Ba2Mn2Bi2O in P63/mmc, no. 194, substitutional gallium impurity at the manganese site, Ga doping level: 25% by rev-vdW-DF2 (remark: not the ground state) -> density of states within about 0.4 eV of the Fermi energy 0.443 states/eV per atom, spin polarization ratio near the Fermi energy -33.48 %, net spin magnetic moment per cell 14.32 Bohr magnetons, maximum site-projected spin moment 4.039 Bohr magnetons
HfTiN2 in P4/mmm by PW91 -> density of states within about 0.4 eV of the Fermi energy 0.415 states/eV per atom
Sr2TiRuO6 in P4/mmm, N substituting for O (next to 2 Ru), 8.33% N by DFT-PBE -> density of states within about 0.4 eV of the Fermi energy 0.152 states/eV per atom, spin polarization ratio near the Fermi energy -4.37 %, net spin magnetic moment per cell 0.159 Bohr magnetons, maximum site-projected spin moment 0.035 Bohr magnetons
TiVMnFe in P4mm by DFT-PBEsol -> density of states within about 0.4 eV of the Fermi energy 0.518 states/eV per atom
TiAl in Pmmm by DFT-PBEsol -> density of states within about 0.4 eV of the Fermi energy 0.981 states/eV per atom
HfZrGe2S2 in P4mm by DFT-PBEsol (remark: doubtful) -> density of states within about 0.4 eV of the Fermi energy 0.201 states/eV per atom
TaIrO4 in Pmn21, Ti substituting for Ta, 1 in 4 by DFT-PBEsol -> density of states within about 0.4 eV of the Fermi energy 0.366 states/eV per atom
B2 FeCo in Pm-3m, Al substituting for Fe, 1 in 16 by DFT-PBEsol (remark: doubtful) -> density of states within about 0.4 eV of the Fermi energy 0.704 states/eV per atom, spin polarization ratio near the Fermi energy -51.47 %